Calculated properties

According to r2SCAN+rVV10, the reaction Si-O + H2 → Si-H + H-O of one molecule with one Si-O bond in borophosphosilicate glass (Si28B6P4O75, B:P:Si = 3:2:14) (for one 1.6 Å Si–O bond chosen for its low-energy transition state, attacked Si coordinated by 4 O, leaving O by 2 Si, Si–O–Si angle 149°) (remark: barely checked against measurements; the glass is a bond-switching model; other bonds change too; probably about 0.2 eV too low, to judge by coupled cluster on molecules; a higher saddle may lie on the way) has a TS energy (relative to the isolated molecule and bare glass) of 1.64 eV and a ΔE‡ relative to the molecule's lowest minimum beside the bond of 1.53 eV.